First-principles data

DFT (r2SCAN) predicts that KLa3B24 (space group Im-3m, no. 229) has a K0 of 170 GPa. r2SCAN+rVV10 predicts that BiSb7Te12 (space group C2/m, no. 12) has a K0 of 31 GPa. DFT (r2SCAN) predicts that MgTi2N3 (space group P63/mcm, no. 193) has a K0 of 242 GPa. DFT (r2SCAN) predicts that Ru2TiGe (space group Fm-3m, no. 225) has a K0 of 250 GPa. DFT (r2SCAN) gives NdRuSiH (space group P4/nmm, no. 129) a K0 of 97 GPa. DFT-PBEsol predicts that CsRh4Ge2As (space group P4/nmm, no. 129) has a K0 of 57 GPa. DFT (r2SCAN) predicts that Ta4Zn (space group P21/m, no. 11) has a K0 of 179 GPa. DFT (r2SCAN) gives Sc4Zr5W2C8 (space group C2/m, no. 12) a K0 of 126 GPa. DFT (r2SCAN) predicts that Ni3RhTe2 (space group P4mm) has a K0 of 139 GPa. r2SCAN+U gives Ca2MnAlO5 (space group Ima2, no. 46) a K0 of 138 GPa. DFT (r2SCAN) gives RuOsSi2 (space group Fm-3m, no. 225) a K0 of 301 GPa. DFT (r2SCAN) gives Ge3Ir2S3 (space group R-3, no. 148) a K0 of 128 GPa. r2SCAN+rVV10 gives Sr9Bi2Te6 (space group P21/c, no. 14) a K0 of 32 GPa. DFT (r2SCAN) predicts that Ba2ZrNbO6 (space group R-3m, no. 166) has a K0 of 129 GPa. DFT (r2SCAN) gives Li2Mg5Ga4Te12 (space group P1, no. 1) a K0 of 22 GPa. DFT (r2SCAN) gives Li8Ag31AuF40 (space group P1, no. 1) a K0 of 60 GPa. r2SCAN+rVV10 predicts that Ba2MgH6 (space group P-3m1, no. 164) has a K0 of 42 GPa. DFT (r2SCAN) gives CuPt2O3 (space group P2/m, no. 10) a K0 of 190 GPa. DFT (r2SCAN) gives TaV3O10 (space group P4, no. 75) a K0 of 45 GPa. DFT (r2SCAN) predicts that Hf2CuZnGe2 (space group Immm, no. 71) has a K0 of 136 GPa. DFT (r2SCAN) gives ZnGa2GeN4 (space group P-42m, no. 111) a K0 of 194 GPa. DFT (r2SCAN) predicts that ordered Mg0.75Zn1.25PtO4 (space group Cmm2, no. 35) has a K0 of 165 GPa. DFT (r2SCAN) predicts that Nb4SiC3 (space group P63/mmc) has a K0 of 253 GPa. r2SCAN+rVV10 predicts that CaLu2ZrTe6 (space group C2/m) has a K0 of 31 GPa. r2SCAN+U predicts that BiNiO3 (space group P-1) has a K0 of 126 GPa. r2SCAN+U gives MnFeCrO4 (space group Imma) a K0 of 180 GPa. r2SCAN+D4 gives zavaritskite (BiOF) (space group P4/nmm, no. 129) a K0 of 106 GPa. DFT (r2SCAN) predicts that Co3SbTe2 (space group Cmcm, no. 63) has a K0 of 91 GPa. DFT (r2SCAN) predicts that SrMgSi (space group P4/nmm) has a K0 of 45 GPa. DFT (r2SCAN) gives ZrTaSi2PS (space group P21/m) a K0 of 137 GPa. r2SCAN+rVV10 gives ordered In3AsSe2.5S0.5 (space group Cm, no. 8) a K0 of 40 GPa. r2SCAN+rVV10 gives Sc4Zr9S24 (space group P-31m, no. 162) a K0 of 40 GPa.